* bare W(110) against amorphous Si3N4 having 4.3 NH2 and 4.3 NH sites per nm², initial uptake of tetrakis(dimethylamido)molybdenum after the inhibitor bis(dimethylamino)dimethylsilane (100 Pa; a layer with a one-molecule gap in each cell wherever it stays), p_precursor = 10 Pa: transition-state theory on rev-vdW-DF2//r2SCAN+rVV10 (no better than guessing on published processes) (remark: this method missed its lab check on sticking probabilities; first steps on ideal surfaces, not a film's selectivity; one patch of a glass that a learned potential made; the reference surface relaxed to a lower form; the slab has a lower form; this approach missed its lab check on selectivity; uptake on W(110) may be too high) lg of the substrate-to-substrate uptake rate ratio, W(110) divided by Si3N4, T = 150 °C 7.3, lg of the substrate-to-substrate uptake rate ratio, W(110) divided by Si3N4, T = 250 °C 7.2, lg of the substrate-to-substrate uptake rate ratio, W(110) divided by Si3N4, T = 350 °C 7.1